Relaxed structures from a DFT study of Ge on Si's site near the interface of amorphous SiO2 on amorphous InGaZnO4

They can include metastable forms and reference structures, such as a clean host or a free molecule. Learned potentials proposed many of the starting structures, and made any amorphous part.

A periodic cell (Ga20GeIn20O150Si34Zn20), relaxed in r2SCAN:
245
Lattice="11 0 0 0 11 0 0 0 26.3236" pbc="T T T"
O 6.559 4.42 0.052
Si 9.371 10.023 0.135
O 4.498 2.708 0.229
O 7.685 9.888 0.232
O 6.966 1.782 0.312
O 9.881 0.473 0.465
O 1.476 7.575 0.477
Zn 9.007 2.09 0.578
Zn 0.288 5.921 0.675
Ga 6.357 0.124 0.752
In 5.23 5.85 0.781
O 2.321 10.602 0.883
O 2.06 2.749 1.013
O 9.338 6.017 1.076
O 6.476 7.489 1.106
O 9.986 8.969 1.232
In 8.438 7.625 1.874
Ga 0.859 8.692 1.976
O 9.01 3.195 2.169
In 1.911 1.079 2.257
Zn 2.676 4.043 2.349
O 0.866 4.872 2.317
O 4.243 5.326 2.543
O 6.014 10.791 2.501
Zn 4.555 9.419 2.71
O 2.676 8.476 2.839
Ga 10.592 3.631 2.931
O 5.958 2.838 3.113
O 0.721 10.284 3.131
O 10.943 7.492 3.158
O 0.431 2.069 3.408
Zn 7.811 2.462 3.443
O 3.489 10.96 3.433
O 3.114 2.599 3.6
Ga 5.508 4.502 3.74
Zn 3.611 7.005 3.748
O 8.07 8.553 3.685
O 6.942 5.639 3.926
Zn 7.344 10.303 3.894
In 5.004 1.245 4.053
Zn 0.656 5.931 4.088
O 8.518 0.825 4.242
Ga 2.201 9.86 4.183
O 5.079 8.215 4.257
O 10.242 4.502 4.583
In 10.605 0.617 4.671
In 9.87 8.193 4.792
O 2.411 6.065 4.89
Zn 6.764 7.402 4.901
Ga 2.516 2.196 5.288
O 6.115 10.896 5.307
O 4.732 4.568 5.418
In 8.284 4.933 5.439
O 1.702 0.552 5.458
O 7.216 3.116 5.561
O 2.625 8.997 5.717
O 10.542 9.831 5.758
O 8.546 6.956 5.866
O 4.238 1.894 5.988
Zn 4.98 9.318 5.982
O 0.167 6.973 6.072
O 10.068 1.835 6.346
Ga 3.14 4.986 6.286
In 7.893 1.236 6.379
O 1.822 3.568 6.363
Zn 10.803 3.635 6.373
Ga 1.846 7.544 6.542
Ga 5.586 3.487 6.728
O 6.184 7.952 6.952
O 9.4 4.772 7.313
In 1.985 10.483 7.297
O 2.991 6.405 7.428
Ga 9.975 6.611 7.5
O 8.154 10.492 7.472
O 6.119 1.823 7.642
O 6.58 4.91 7.617
Zn 10.022 9.82 7.638
O 4.21 10.142 7.602
Ga 4.489 0.96 7.72
O 3.987 3.926 7.902
Ga 7.496 8.828 7.904
O 2.716 1.274 8.239
O 1.518 8.607 8.173
O 9.198 8.112 8.277
Zn 10.325 1.646 8.386
Ga 2.354 3.056 8.44
Zn 5.642 6.6 8.359
O 8.466 2.234 8.477
O 0.29 10.982 8.488
Ga 7.93 4.041 8.616
O 0.514 3.237 8.782
O 0.349 6.138 8.754
Ga 6.801 1.491 9.427
In 2.26 6.963 9.401
O 4.329 7.633 9.479
O 6.835 9.103 9.62
O 5.01 0.717 9.712
Ga 10.745 4.679 9.669
Zn 4.806 4.109 9.844
In 4.75 9.609 9.777
O 6.595 3.326 9.93
O 8.916 4.922 9.935
Zn 0.883 9.663 10.006
O 3.097 3.059 10.238
O 6.269 6.123 10.409
O 3.457 5.571 10.579
O 2.812 10.13 10.734
O 7.648 0.724 10.864
In 8.337 9.674 10.93
O 10.289 10.364 10.888
In 3.099 1.143 10.954
O 1.359 8.019 11.073
Ga 7.907 5.87 11.221
O 0.512 5.003 11.324
Ga 4.763 6.745 11.302
O 9.752 2.549 11.43
Zn 2.333 4.281 11.528
O 8.95 7.32 11.671
In 7.726 2.675 11.83
Ga 10.557 0.932 11.855
O 1.254 1.639 11.971
O 4.763 8.532 12.006
O 5.693 2.538 12.338
In 0.123 6.938 12.349
Zn 10.555 3.874 12.62
O 7.601 4.666 12.588
In 2.689 8.962 12.707
O 7.586 9.516 12.867
O 3.584 1.124 13.031
O 4.566 5.746 13.052
O 9.914 0.096 13.441
O 2.187 6.9 13.366
Si 5.086 1.553 13.511
O 2.449 4.198 13.457
Ga 5.756 9.22 13.503
O 5.92 0.161 13.639
Zn 8.511 7.918 13.554
O 10.261 5.535 13.67
O 10.407 8.429 13.7
O 1.37 10.202 13.731
Zn 7.898 0.231 13.831
In 5.937 4.235 13.884
Si 3.114 5.657 13.872
In 1.901 2.059 13.999
O 8.209 2.145 14.034
O 10.855 2.725 14.141
Si 10.843 9.924 14.144
O 6.611 7.735 14.342
O 4.073 9.244 14.471
O 5.057 2.547 14.758
Si 9.469 2.599 14.984
Si 9.769 5.504 15.21
O 8.645 6.691 15.387
O 6.371 5.297 15.524
O 3.433 5.694 15.456
O 9.105 4.076 15.555
Si 6.987 6.742 15.583
O 10.429 10.075 15.721
O 2.062 2.042 15.989
Si 4.056 9.709 16.043
O 9.745 1.605 16.225
O 0.023 5.765 16.18
O 5.412 10.565 16.246
O 7.932 10.809 16.355
O 2.77 10.565 16.476
Si 9.535 0.058 16.635
O 4.423 3.762 16.985
Si 3.611 5.132 16.971
O 6.632 7.441 16.989
O 4.184 8.456 17.039
Si 2.477 1.032 17.146
Si 6.551 0.2 17.172
O 6.331 1.795 17.31
O 2.12 4.924 17.584
Si 0.623 5.523 17.651
Si 5.243 7.524 17.824
Si 5.001 2.564 17.871
O 4.457 6.125 17.938
O 3.812 1.468 17.985
O 9.897 10.822 18.179
O 1.298 0.896 18.253
O 0.673 6.98 18.355
O 10.658 4.547 18.512
O 6.583 10.552 18.654
Si 10.933 0.705 19.074
O 5.461 3.186 19.304
O 5.736 8.12 19.252
O 10.156 2.095 19.361
O 2.695 8.2 19.576
Si 10.454 3.608 19.81
Si 1.319 7.363 19.77
Si 5.947 9.636 19.819
O 4.442 10.095 20.24
O 3.249 3.853 20.494
O 0.224 10.96 20.468
Si 4.849 3.904 20.602
O 1.656 6.022 20.601
O 0.303 8.314 20.592
O 0.776 3.554 20.72
O 9.272 4.198 20.768
O 5.222 5.477 20.769
Si 3.428 8.973 20.807
Si 1.955 4.537 21.15
O 6.837 9.704 21.155
Si 0.677 9.701 21.358
O 4.206 7.85 21.685
O 2.272 9.712 21.659
O 5.333 3.114 21.918
Si 5.106 6.545 21.979
Si 9.008 3.942 22.346
O 6.626 6.975 22.283
O 7.895 2.79 22.489
O 6.194 0.767 22.693
Si 6.85 10.288 22.683
O 2.133 4.667 22.753
O 10.926 9.73 22.769
Si 6.385 2.35 22.856
O 9.017 7.898 22.964
O 10.38 3.585 23.101
O 8.457 5.283 23.132
O 8.422 10.477 23.062
O 4.469 5.816 23.294
Si 7.872 6.808 23.258
Si 9.527 9.371 23.447
O 6.137 9.321 23.741
Si 3.013 5.38 23.896
O 6.072 2.808 24.372
O 2.269 6.73 24.424
Si 10.794 3.662 24.681
O 7.449 6.842 24.845
O 1.094 2.767 24.91
O 9.761 9.366 25.036
O 3.12 1.028 25.091
O 3.242 4.369 25.148
O 2.802 9.272 25.085
O 10.845 5.204 25.237
O 9.34 3.236 25.41
Si 2.635 7.749 25.625
In 6.109 8.495 25.578
Ge 2.745 2.688 25.703
In 8.55 5.18 25.714
Si 3.253 10.627 25.893
Si 5.964 2.917 25.969
O 4.176 7.335 26.102
O 4.876 10.299 26.289

A periodic cell (Ga20GeIn20O150Si34Zn20), relaxed in r2SCAN:
245
Lattice="11 0 0 0 11 0 0 0 26.3236" pbc="T T T"
Si 9.352 10.066 0.12
O 4.818 10.226 0.108
O 7.664 9.926 0.201
O 6.769 1.859 0.387
O 9.785 0.539 0.47
O 1.552 7.47 0.513
Zn 8.881 2.152 0.593
O 4.666 3.671 0.582
Zn 0.441 5.777 0.607
Ga 6.341 0.129 0.756
O 2.118 2.55 0.829
O 2.166 10.479 0.815
In 5.384 5.755 0.901
O 9.533 6.037 0.972
O 6.617 7.441 1.146
O 10.027 9.012 1.183
In 8.606 7.57 1.892
Ga 0.92 8.679 1.932
Zn 2.989 3.893 2.051
In 1.923 0.992 2.24
O 9.07 3.219 2.186
O 1.055 4.748 2.229
O 6.093 10.783 2.518
O 4.317 5.381 2.678
Zn 4.653 9.367 2.707
O 2.726 8.439 2.831
Ga 10.705 3.599 2.889
O 10.968 7.452 3.103
O 0.76 10.229 3.144
O 6.028 2.827 3.174
O 0.472 2.01 3.365
O 3.543 10.909 3.351
O 3.165 2.525 3.481
Zn 7.885 2.466 3.476
Zn 3.683 6.978 3.749
O 8.169 8.534 3.678
Ga 5.58 4.496 3.792
O 7.034 5.619 3.923
Zn 7.427 10.278 3.899
In 5.059 1.196 4.032
Zn 0.801 5.895 3.953
Ga 2.272 9.818 4.16
O 8.578 0.817 4.254
O 5.153 8.205 4.263
O 10.367 4.507 4.528
In 10.662 0.596 4.682
In 9.965 8.165 4.796
O 2.444 6.119 4.941
Zn 6.843 7.39 4.89
Ga 2.577 2.197 5.206
O 6.18 10.872 5.304
O 1.773 0.543 5.411
In 8.408 4.926 5.4
O 4.789 4.569 5.455
O 7.303 3.136 5.591
O 2.682 8.991 5.715
O 10.596 9.819 5.773
O 4.282 1.879 5.94
O 8.607 6.947 5.865
Zn 5.042 9.3 5.983
O 0.213 6.979 6.098
O 10.13 1.845 6.333
O 1.886 3.553 6.298
Ga 3.184 4.973 6.297
In 7.946 1.231 6.38
Zn 10.885 3.641 6.356
Ga 1.913 7.514 6.521
Ga 5.656 3.496 6.746
O 6.232 7.931 6.95
O 9.465 4.761 7.303
In 2.024 10.474 7.266
O 3.044 6.384 7.452
Ga 10.022 6.612 7.508
O 8.197 10.489 7.481
O 6.158 1.818 7.63
O 4.262 10.135 7.589
Ga 4.528 0.956 7.684
O 6.615 4.905 7.66
Zn 10.065 9.807 7.651
O 4.027 3.899 7.908
Ga 7.535 8.819 7.896
O 2.763 1.259 8.216
O 1.579 8.604 8.172
O 9.233 8.106 8.291
Zn 10.379 1.645 8.365
Zn 5.676 6.597 8.37
O 8.511 2.215 8.47
Ga 2.411 3.033 8.452
O 0.341 10.982 8.472
Ga 7.98 4.023 8.611
O 0.572 3.241 8.756
O 0.383 6.143 8.774
Ga 6.842 1.462 9.424
In 2.298 6.958 9.405
O 4.365 7.625 9.495
O 6.859 9.081 9.608
O 5.051 0.706 9.702
Ga 10.789 4.668 9.664
Zn 4.856 4.104 9.847
In 4.778 9.603 9.758
O 6.64 3.296 9.933
O 8.956 4.906 9.934
Zn 0.938 9.649 9.988
O 3.144 3.04 10.249
O 6.284 6.093 10.425
O 3.489 5.559 10.585
O 2.852 10.117 10.741
O 7.686 0.694 10.87
In 8.376 9.623 10.91
O 10.323 10.332 10.855
In 3.153 1.126 10.966
O 1.394 8.006 11.084
Ga 7.933 5.849 11.218
O 0.548 4.978 11.324
Ga 4.785 6.732 11.319
O 9.778 2.528 11.411
Zn 2.375 4.268 11.534
O 8.966 7.309 11.657
Ga 10.582 0.905 11.816
In 7.747 2.668 11.817
O 1.281 1.606 11.956
O 4.773 8.506 12.035
In 0.145 6.915 12.342
O 5.717 2.517 12.353
Zn 10.58 3.844 12.607
O 7.616 4.653 12.588
In 2.704 8.941 12.723
O 7.586 9.48 12.835
O 3.61 1.113 13.05
O 4.577 5.729 13.077
O 9.931 0.07 13.402
O 2.195 6.876 13.388
Si 5.112 1.542 13.535
O 2.462 4.177 13.464
Ga 5.765 9.204 13.522
O 10.233 5.51 13.63
Zn 8.517 7.896 13.551
O 5.938 0.141 13.655
Zn 7.916 0.217 13.714
O 10.412 8.402 13.684
O 1.375 10.175 13.749
In 5.961 4.225 13.895
Si 3.123 5.634 13.895
In 1.907 2.035 13.981
O 8.222 2.114 14.005
O 10.865 2.699 14.137
Si 10.839 9.899 14.132
O 6.637 7.751 14.39
O 4.084 9.229 14.5
O 5.095 2.538 14.782
Si 9.472 2.562 14.967
Si 9.762 5.467 15.176
O 8.655 6.66 15.399
O 9.097 4.041 15.53
O 6.364 5.298 15.54
O 3.429 5.661 15.485
Si 7.001 6.734 15.616
O 10.372 10.039 15.696
O 2.11 2.035 15.962
O 0.048 5.71 16.109
Si 4.057 9.704 16.068
O 9.73 1.563 16.207
O 5.385 10.602 16.274
O 7.901 10.781 16.448
O 2.746 10.534 16.491
Si 9.507 0.021 16.639
Si 3.595 5.133 17.013
O 6.654 7.416 17.037
Si 2.474 1.019 17.129
O 4.396 3.755 17.068
O 4.218 8.466 17.079
Si 6.52 0.201 17.23
O 6.319 1.8 17.38
O 2.092 4.974 17.625
Si 0.579 5.541 17.613
Si 4.97 2.538 17.931
Si 5.262 7.517 17.865
O 3.795 1.427 17.998
O 4.456 6.128 17.969
O 1.272 0.946 18.209
O 9.924 10.779 18.171
O 0.561 7.032 18.256
O 10.58 4.583 18.462
O 6.494 10.554 18.717
Si 10.917 0.735 19.032
O 10.075 2.1 19.26
O 5.736 8.104 19.309
O 5.372 3.095 19.41
O 2.595 8.166 19.559
Si 10.339 3.611 19.732
Si 1.159 7.422 19.69
Si 5.877 9.63 19.884
O 4.349 10.016 20.288
O 3.138 4.029 20.399
O 0.26 0.067 20.454
O 1.375 6.067 20.534
O 0.168 8.427 20.482
O 0.66 3.555 20.649
Si 4.718 3.87 20.65
O 9.112 4.146 20.671
O 5.282 5.384 20.835
Si 3.334 8.881 20.819
Si 1.792 4.605 21.051
O 6.724 9.774 21.247
Si 0.607 9.756 21.315
O 4.071 7.713 21.683
O 2.185 9.626 21.679
O 4.964 3.041 22.018
Si 5.034 6.46 22.019
Si 8.818 3.985 22.254
O 6.503 7.003 22.378
O 7.542 3.039 22.505
O 1.938 4.733 22.649
O 10.832 9.837 22.709
O 6.076 0.836 22.834
Si 6.752 10.366 22.775
O 8.921 8.044 22.865
Si 6.112 2.434 22.976
O 10.156 3.452 22.98
O 8.528 5.419 23.015
O 8.332 10.604 23.106
Si 7.853 6.898 23.215
O 4.38 5.652 23.286
Si 9.449 9.487 23.419
Si 2.923 5.164 23.838
O 6.086 9.378 23.846
O 5.795 2.867 24.508
Si 10.571 3.436 24.551
O 2.312 6.457 24.612
O 0.718 2.311 24.731
O 3.045 3.869 24.805
O 7.557 6.917 24.822
O 9.735 9.438 25
O 3.182 0.894 25.11
O 2.87 9.098 25.095
O 10.922 4.909 25.182
O 9.137 3.158 25.306
Ge 2.314 2.404 25.429
In 8.7 5.257 25.615
In 6.168 8.438 25.641
Si 2.741 7.582 25.691
Si 3.229 10.466 25.924
Si 5.971 3.171 26.087
O 4.286 7.222 26.159
O 6.883 4.526 26.31

A periodic cell (Ga20GeIn20O150Si34Zn20, charge +1, net moment 1 μB), relaxed in r2SCAN:
245
Lattice="11 0 0 0 11 0 0 0 26.3236" pbc="T T T"
O 6.575 4.412 0.043
Si 9.433 9.973 0.105
O 4.545 2.656 0.208
O 7.757 9.894 0.236
O 10.01 0.413 0.383
O 7.04 1.797 0.373
Zn 9.121 2.025 0.48
O 1.484 7.575 0.527
Zn 0.321 5.896 0.648
Ga 6.417 0.118 0.722
In 5.255 5.857 0.783
O 2.094 2.727 1.032
O 6.579 7.435 1.04
O 9.381 5.963 1.078
O 2.97 10.667 1.101
O 10.006 8.928 1.232
In 8.486 7.559 1.907
O 9.097 3.134 2.083
Ga 0.776 8.615 2.051
In 1.979 1.079 2.297
O 0.883 4.879 2.326
Zn 2.687 4.061 2.35
O 5.886 10.791 2.435
O 4.24 5.341 2.542
Zn 4.249 9.596 2.512
Ga 10.622 3.619 2.916
O 2.549 8.48 2.916
O 5.959 2.844 3.119
O 0.707 10.328 3.065
Zn 7.798 2.397 3.22
O 10.819 7.457 3.202
O 0.487 2.088 3.464
O 3.142 2.622 3.617
Ga 5.48 4.504 3.746
O 8.019 8.543 3.672
O 3.419 10.984 3.671
Zn 3.602 7.052 3.78
Zn 7.232 10.273 3.81
O 6.92 5.635 3.894
O 8.454 0.812 4.139
In 4.99 1.274 4.078
Zn 0.617 5.922 4.103
O 5.034 8.275 4.241
Ga 2.079 9.871 4.263
In 10.526 0.633 4.636
O 10.213 4.477 4.568
In 9.763 8.174 4.844
O 2.372 6.086 4.893
Zn 6.688 7.397 4.863
Ga 2.456 2.172 5.267
O 6.12 10.932 5.302
O 4.701 4.591 5.428
In 8.257 4.896 5.388
O 1.587 0.565 5.524
O 7.131 3.138 5.628
O 10.495 9.834 5.714
O 2.534 8.989 5.77
O 8.453 6.915 5.876
Zn 4.933 9.333 5.945
O 4.175 1.894 6.015
O 0.093 6.957 6.091
In 7.787 1.211 6.31
O 9.943 1.829 6.324
Ga 3.088 4.98 6.27
O 1.771 3.552 6.355
Zn 10.747 3.608 6.371
Ga 1.771 7.523 6.564
Ga 5.537 3.494 6.744
O 6.132 7.974 6.961
O 9.326 4.749 7.311
In 1.946 10.474 7.331
O 2.915 6.379 7.441
Ga 9.903 6.585 7.515
O 8.114 10.509 7.466
Zn 9.977 9.828 7.602
O 4.181 10.148 7.591
Ga 4.444 0.966 7.72
O 6.071 1.822 7.676
O 6.479 4.893 7.725
O 3.922 3.914 7.895
Ga 7.451 8.845 7.899
O 1.463 8.596 8.214
O 2.68 1.252 8.315
Zn 5.607 6.616 8.345
O 9.152 8.117 8.255
Zn 10.243 1.625 8.356
Ga 2.294 3.049 8.417
O 8.409 2.233 8.547
O 0.232 10.979 8.487
Ga 7.888 4.034 8.621
O 0.455 3.215 8.757
O 0.285 6.128 8.77
Ga 6.764 1.481 9.45
In 2.216 6.938 9.408
O 4.292 7.628 9.475
O 6.802 9.128 9.624
O 4.977 0.705 9.748
Ga 10.712 4.65 9.671
Zn 4.756 4.119 9.787
In 4.712 9.604 9.756
O 8.882 4.902 9.945
O 6.525 3.297 10.022
Zn 0.82 9.613 9.991
O 3.047 3.063 10.228
O 6.266 6.158 10.424
O 3.442 5.567 10.576
O 2.771 10.096 10.725
O 7.584 0.737 10.938
In 3.012 1.117 10.851
O 10.236 10.335 10.881
In 8.285 9.666 10.955
O 1.34 7.998 11.092
Ga 7.908 5.907 11.197
O 0.497 4.989 11.318
Ga 4.74 6.758 11.271
O 9.768 2.546 11.429
Zn 2.324 4.275 11.53
O 8.947 7.342 11.681
Ga 10.517 0.9 11.83
In 7.762 2.694 11.827
O 1.22 1.586 11.948
O 4.747 8.524 12.012
In 0.114 6.918 12.359
O 5.699 2.622 12.491
Zn 10.585 3.86 12.633
O 7.641 4.688 12.57
In 2.669 8.947 12.698
O 7.561 9.504 12.912
O 3.57 1.115 12.967
O 4.544 5.749 13.036
O 9.906 0.083 13.442
O 2.173 6.878 13.386
Si 5.042 1.477 13.487
O 2.437 4.164 13.452
Ga 5.745 9.156 13.52
Zn 8.528 7.916 13.576
O 5.899 0.145 13.675
O 10.272 5.519 13.681
O 10.423 8.426 13.71
O 1.377 10.226 13.738
In 5.994 4.399 13.829
Zn 7.899 0.213 13.878
Si 3.093 5.624 13.87
In 1.834 1.955 13.96
O 8.197 2.14 14.029
Si 10.849 9.924 14.149
O 10.846 2.706 14.155
O 6.622 7.673 14.356
O 4.067 9.2 14.475
O 5.073 2.624 14.659
Si 9.453 2.59 14.991
Si 9.803 5.487 15.229
O 3.476 5.633 15.441
O 8.686 6.683 15.411
O 9.105 4.07 15.557
O 6.42 5.262 15.563
Si 7.034 6.719 15.619
O 10.451 10.079 15.727
O 2.199 1.942 15.918
Si 4.058 9.623 16.061
O 9.725 1.596 16.23
O 0.067 5.716 16.188
O 5.406 10.503 16.241
O 7.933 10.78 16.302
O 2.773 10.461 16.526
Si 9.532 0.045 16.634
O 4.464 3.664 16.918
Si 3.653 5.051 16.947
O 6.674 7.405 17.021
O 4.214 8.356 17.027
Si 2.492 0.953 17.139
Si 6.558 0.133 17.155
O 6.312 1.727 17.288
O 2.168 4.825 17.559
Si 0.681 5.46 17.655
Si 5.271 7.446 17.843
Si 4.999 2.498 17.889
O 4.513 6.026 17.921
O 3.803 1.411 18.002
O 1.263 0.871 18.185
O 9.863 10.806 18.181
O 0.776 6.915 18.35
O 10.707 4.495 18.512
O 6.63 10.47 18.618
Si 10.936 0.658 19.07
O 5.446 3.156 19.297
O 5.755 8.055 19.264
O 10.194 2.055 19.393
O 2.778 8.17 19.567
Si 10.492 3.574 19.825
Si 1.422 7.303 19.767
Si 6.007 9.576 19.81
O 4.518 10.065 20.244
O 0.263 10.877 20.431
O 3.277 3.703 20.618
Si 4.874 3.84 20.64
O 1.8 5.961 20.575
O 0.394 8.234 20.597
O 0.804 3.547 20.747
O 9.295 4.159 20.761
O 5.168 5.43 20.773
Si 3.494 8.948 20.808
O 6.937 9.664 21.111
Si 2.006 4.49 21.202
Si 0.738 9.639 21.346
O 2.332 9.695 21.64
O 4.257 7.83 21.702
O 5.468 3.075 21.919
Si 5.133 6.506 21.983
O 6.678 6.881 22.22
Si 9.064 3.895 22.344
O 8.002 2.7 22.516
Si 6.945 10.227 22.648
O 6.267 0.699 22.694
O 2.155 4.697 22.802
O 10.998 9.659 22.763
Si 6.484 2.28 22.869
O 9.066 7.841 22.907
O 8.513 10.434 23.034
O 10.458 3.581 23.079
O 8.492 5.226 23.122
Si 7.917 6.757 23.211
O 4.51 5.811 23.326
Si 9.589 9.299 23.422
O 6.264 9.195 23.66
Si 3.05 5.404 23.942
O 6.162 2.733 24.386
O 2.332 6.767 24.477
Si 10.85 3.68 24.659
O 7.502 6.803 24.799
O 1.147 2.793 24.923
O 9.785 9.263 25.02
O 3.087 1.022 25.101
O 3.282 4.397 25.204
O 10.886 5.222 25.208
O 2.784 9.324 25.203
O 9.394 3.239 25.374
In 6.235 8.472 25.541
Ge 2.787 2.692 25.719
In 8.573 5.165 25.705
Si 2.661 7.779 25.697
Si 3.453 10.658 25.877
Si 6.02 2.896 25.976
O 5.095 10.35 25.992
O 4.2 7.4 26.192

A periodic cell (Ga20GeIn20O150Si34Zn20, charge +2), relaxed in r2SCAN:
245
Lattice="11 0 0 0 11 0 0 0 26.3236" pbc="T T T"
O 6.558 4.407 0.023
Si 9.387 9.965 0.136
O 4.532 2.678 0.216
O 7.709 9.854 0.243
O 7.017 1.782 0.349
O 9.929 0.412 0.469
Zn 9.074 2.046 0.543
O 1.433 7.615 0.491
Ga 6.396 0.108 0.703
In 5.134 5.808 0.668
Zn 0.272 5.925 0.668
O 2.09 2.76 1.021
O 6.469 7.392 1.009
O 2.82 10.712 1.002
O 9.33 5.97 1.086
O 9.947 8.907 1.261
In 8.359 7.555 1.864
Ga 0.761 8.624 2.025
O 9.015 3.143 2.151
Zn 4.121 9.715 2.239
In 1.923 1.119 2.281
O 0.845 4.872 2.321
Zn 2.662 4.074 2.362
O 5.844 10.745 2.408
O 4.229 5.341 2.518
Ga 10.575 3.627 2.922
O 2.632 8.495 2.852
O 5.929 2.824 3.107
O 0.716 10.298 3.057
O 10.912 7.455 3.218
O 0.405 2.06 3.414
Zn 7.773 2.4 3.362
O 3.398 0.007 3.577
O 3.086 2.63 3.626
Ga 5.476 4.501 3.713
Zn 3.637 7.055 3.74
O 8.004 8.502 3.675
Zn 7.18 10.215 3.802
O 6.932 5.608 3.933
In 4.976 1.246 4.062
Zn 0.645 5.894 4.109
O 8.432 0.746 4.174
Ga 2.119 9.858 4.221
O 5.09 8.11 4.427
In 10.529 0.597 4.622
O 10.227 4.47 4.591
In 9.783 8.148 4.805
O 2.395 6.106 4.901
Zn 6.732 7.334 4.976
Ga 2.479 2.163 5.294
O 6.085 10.874 5.292
O 4.712 4.546 5.407
In 8.268 4.863 5.434
O 1.603 0.551 5.504
O 7.173 3.072 5.567
O 2.568 8.988 5.739
O 10.507 9.803 5.699
O 8.458 6.905 5.859
O 4.2 1.86 6.007
Zn 4.926 9.282 5.987
O 0.102 6.952 6.096
In 7.806 1.16 6.319
O 9.978 1.803 6.325
Ga 3.127 4.974 6.269
O 1.801 3.55 6.372
Zn 10.781 3.593 6.378
Ga 1.809 7.499 6.516
Ga 5.563 3.461 6.722
O 6.194 7.932 7.015
O 9.377 4.747 7.315
In 1.981 10.459 7.313
O 2.946 6.377 7.432
O 8.151 10.473 7.475
O 6.557 4.872 7.637
Ga 9.983 6.561 7.562
Zn 10.018 9.786 7.58
O 4.213 10.112 7.604
Ga 4.478 0.934 7.732
O 6.108 1.791 7.651
O 3.97 3.898 7.895
Ga 7.502 8.819 7.954
O 1.483 8.588 8.19
O 2.706 1.234 8.283
O 9.207 8.088 8.271
Zn 10.272 1.604 8.35
Ga 2.33 3.032 8.42
Zn 5.665 6.564 8.391
O 8.451 2.216 8.517
O 0.252 10.956 8.483
Ga 7.913 4.018 8.629
O 0.483 3.183 8.767
O 0.348 6.084 8.788
Ga 6.798 1.465 9.437
In 2.259 6.932 9.397
O 4.329 7.604 9.476
O 5.015 0.682 9.729
Ga 10.736 4.614 9.691
O 6.851 9.102 9.666
Zn 4.787 4.079 9.818
In 4.753 9.576 9.803
O 8.909 4.905 9.94
O 6.578 3.293 9.958
Zn 0.859 9.606 9.98
O 3.077 3.042 10.225
O 6.276 6.113 10.416
O 3.456 5.55 10.577
O 2.792 10.094 10.718
O 7.659 0.71 10.893
In 3.065 1.113 10.911
O 10.3 10.345 10.882
In 8.354 9.632 10.987
O 1.345 7.995 11.068
Ga 7.913 5.867 11.225
O 0.503 4.968 11.339
Ga 4.763 6.719 11.308
O 9.774 2.538 11.436
Zn 2.335 4.257 11.527
O 8.944 7.325 11.687
In 7.753 2.666 11.849
Ga 10.569 0.911 11.865
O 1.256 1.627 11.969
O 4.768 8.517 11.999
O 5.714 2.537 12.373
In 0.134 6.916 12.366
Zn 10.573 3.858 12.649
O 7.621 4.656 12.591
In 2.689 8.951 12.708
O 7.599 9.5 12.931
O 3.588 1.087 12.991
O 4.567 5.722 13.042
O 9.898 0.067 13.428
O 2.195 6.88 13.354
Si 5.075 1.508 13.495
O 2.447 4.175 13.453
Ga 5.751 9.182 13.515
O 5.926 0.138 13.64
Zn 8.524 7.892 13.596
O 10.288 5.517 13.689
O 10.416 8.415 13.704
O 1.366 10.205 13.712
Zn 7.897 0.209 13.936
In 5.946 4.241 13.868
Si 3.115 5.634 13.871
In 1.912 2.028 13.992
O 8.209 2.133 14.05
O 10.853 2.692 14.14
Si 10.846 9.914 14.147
O 6.604 7.667 14.313
O 4.074 9.214 14.466
O 5.022 2.545 14.718
Si 9.471 2.589 15.002
Si 9.794 5.495 15.234
O 3.455 5.665 15.447
O 8.654 6.678 15.374
O 6.398 5.249 15.528
O 9.12 4.069 15.563
Si 6.994 6.706 15.583
O 10.445 10.075 15.72
O 2.09 2.014 15.977
Si 4.063 9.676 16.045
O 9.76 1.599 16.237
O 0.031 5.767 16.213
O 5.426 10.532 16.22
O 7.943 10.811 16.295
O 2.78 10.54 16.462
Si 9.546 0.05 16.641
O 4.452 3.729 16.96
Si 3.626 5.096 16.963
O 6.631 7.418 16.971
O 4.191 8.425 17.036
Si 6.562 0.173 17.148
Si 2.483 0.997 17.15
O 6.326 1.765 17.29
O 2.138 4.868 17.564
Si 0.652 5.495 17.677
Si 5.249 7.494 17.827
Si 5.008 2.539 17.879
O 4.471 6.09 17.928
O 3.812 1.448 17.982
O 1.289 0.853 18.229
O 9.877 10.812 18.186
O 0.743 6.941 18.39
O 10.687 4.516 18.528
O 6.631 10.506 18.611
Si 10.94 0.666 19.088
O 5.764 8.089 19.241
O 5.462 3.172 19.301
O 10.204 2.07 19.395
O 2.758 8.201 19.579
Si 10.485 3.589 19.836
Si 1.408 7.328 19.797
Si 6.005 9.607 19.798
O 4.513 10.093 20.233
O 0.242 10.893 20.46
O 3.27 3.726 20.581
Si 4.868 3.862 20.627
O 1.801 5.989 20.609
O 0.387 8.252 20.643
O 0.791 3.575 20.768
O 9.282 4.163 20.777
O 5.157 5.454 20.781
Si 3.487 8.984 20.807
O 6.93 9.677 21.107
Si 2.01 4.505 21.201
Si 0.733 9.664 21.375
O 4.263 7.867 21.694
O 2.331 9.728 21.655
O 5.444 3.103 21.92
Si 5.134 6.543 21.976
O 6.684 6.908 22.213
Si 9.046 3.904 22.356
O 7.98 2.716 22.538
Si 6.923 10.24 22.641
O 6.247 0.712 22.671
O 2.195 4.677 22.808
O 10.992 9.693 22.794
Si 6.456 2.291 22.855
O 9.072 7.856 22.938
O 10.431 3.585 23.109
O 8.482 5.237 23.146
O 8.485 10.439 23.057
Si 7.914 6.776 23.213
O 4.515 5.874 23.342
Si 9.581 9.324 23.442
O 6.214 9.229 23.66
Si 3.055 5.44 23.933
O 6.117 2.724 24.376
O 2.276 6.784 24.438
Si 10.846 3.702 24.676
O 7.477 6.824 24.798
O 1.172 2.858 24.918
O 3.1 1.081 25.042
O 9.783 9.303 25.044
O 2.733 9.355 25.131
O 3.314 4.472 25.239
O 10.852 5.252 25.218
O 9.419 3.254 25.445
In 6.165 8.458 25.515
Si 2.599 7.814 25.642
Ge 2.801 2.737 25.716
In 8.534 5.178 25.692
Si 3.39 10.695 25.8
Si 6.006 2.89 25.961
O 5.019 10.342 26.029
O 4.13 7.431 26.152
